First-principles data

Task: estimate the r²SCAN+rVV10 result for ClF3 adsorbed on the hydroxylated α-Al2O3 (0001) surface (15.3 bridging OH nm⁻²) (adsorbed without dissociation, 0.73/nm²).
Answer: shortest bond from adsorbate Cl to surface O 2.17 Å, shortest hydrogen bond (O-H···F, from the surface's H to the acceptor) 1.84 Å and largest change in Cl-F bond length on adsorption 0.101 Å